Simulation summary

HSE12s predicts that β-PdCu has a density of states N(E) averaged over approximately EF ± 0.2 eV of 0.172 states/eV per atom and a Fermi velocity averaged over the Fermi surface of 11.69 10⁵ m/s. DFT-HSE06 gives MgY3C in Pm-3m a density of states N(E) averaged over approximately EF ± 0.2 eV of 0.748 states/eV per atom. DFT-HSE06 predicts that MgScCuZn in F-43m, cubic has a density of states N(E) averaged over approximately EF ± 0.2 eV of 0.429 states/eV per atom and a Fermi velocity averaged over the Fermi surface of 6.372 10⁵ m/s. HSEsol predicts that Ta3Rh in Fm-3m, cubic has a density of states N(E) averaged over approximately EF ± 0.2 eV of 0.325 states/eV per atom and a Fermi velocity averaged over the Fermi surface of 4.300 10⁵ m/s.